According to r²SCAN+rVV10, a C atom (bonded to 3 H and Si; one of 3 alike) of intact adsorbed SiMe3(NMe2) on hydroxylated (1̄11) surface of monoclinic HfO₂ with 2.3 terminal and 2.3 bridging OH groups per nm² (areal coverage of 0.76 per square nanometer) has a length of the C–H bond of 1.09 Å, a length of the C–Si bond of 1.88 Å and a z coordinate relative to the highest non-hydrogen atom of the slab without adsorbate of 3.7 Å.

At the r²SCAN+rVV10 level, a C atom (in C9H15Pt; bonded to H, 2 C and Pt; one of 2 alike) of the adsorbed product of the step Pt(MeCp)Me3 → C9H15Pt* + H* (Pt(MeCp)Me3 dissociates at a C-H bond of the ring's methyl) on bare Ir(111) (coverage 0.98 per nm²) (remark: the product may have lower forms) shows a length of the C–H bond of 1.08 Å, a lower end of the C–C bond-length range of 1.41 Å, a d_max(C–C) of 1.47 Å, a length of the C–Pt bond of 2.31 Å and a z coordinate relative to the highest non-hydrogen atom of the slab without adsorbate of 2.7 Å.

At the r²SCAN+rVV10 level, a C atom (bonded to 3 H and C) of intact adsorbed EtOH on bare, unpassivated (100) TiN (areal coverage of 0.86 per square nanometer) shows a length of the C–H bond of 1.09 Å, a length of the C–C bond of 1.51 Å and a z coordinate relative to the highest non-hydrogen atom of the slab without adsorbate of 3.4 Å.

According to r²SCAN+rVV10, a C atom (in C9H9O3Ru; bonded to 2 H, C and Ru; C-C 1.43 Å, C-Ru 2.23 Å) of the adsorbed product of the step Ru(dmbd)(CO)3 → C9H9O3Ru* + H* (Ru(dmbd)(CO)3 dissociates at a C-H bond of one of the diene's methyls; dmbd = 2,3-dimethylbutadiene) on Ru(0001), with a quarter layer of O in hcp hollows (2×2) (coverage 0.99 per nm²) (remark: the product may have lower forms) has a length of the C–H bond of 1.08 Å and a z coordinate relative to the highest non-hydrogen atom of the slab without adsorbate of 2.4 Å.

At the r²SCAN+rVV10 level, a surface C atom (bonded to 3 H, and to C of the adsorbate; 1.2 Å below the adsorbate-free surface's top heavy atom) beside reacted tBuCOOH (turned into C6H13O2 (with CH3 from the slab, on Si)) on amorphous SiO2 with 4.1 Si-CH3 per nm² (coverage 0.69 per nm²) (remark: one small patch, and a learned potential made the glass; other products may be lower) shows a length of the C–H bond of 1.09 Å and a d(C–C) to the adsorbate of 1.51 Å.

According to r²SCAN+rVV10, a C atom (in C2H5; bonded to 3 H and C) of reacted GaEt3 (split into C4H10Ga (on Al and Ni) and C2H5 (on Al and Ni)) on bare, unpassivated (110) NiAl (areal coverage of 1.08 per square nanometer) (remark: other products may be lower) has a length of the C–H bond of 1.09 Å, a length of the C–C bond of 1.55 Å and a z coordinate relative to the highest non-hydrogen atom of the slab without adsorbate of 2.8 Å.

According to r²SCAN+rVV10, a C atom (in CH3; bonded to 3 H, and to Si of the surface; one of 2 alike) of reacted InMe3 (split into CH3In (on Si) and 2 × CH3 (on Si)) on p(2×2) asymmetric-dimer reconstruction of clean Si(100) (areal coverage of 0.85 per square nanometer) (remark: other products may be lower) has a length of the C–H bond of 1.09 Å, a bond length between adsorbate C and surface Si of 1.89 Å and a z coordinate relative to the highest non-hydrogen atom of the slab without adsorbate of 1.5 Å.

According to r²SCAN+rVV10, a C atom (bonded to 3 H and C; one of 4 alike) of intact adsorbed Si(OEt)4 on clean CoSi₂(111) surface with Si–Co–Si trilayer termination (areal coverage of 0.91 per square nanometer) has a length of the C–H bond of 1.09 Å, a length of the C–C bond of 1.51 Å and a z coordinate relative to the highest non-hydrogen atom of the slab without adsorbate of 3.0 Å.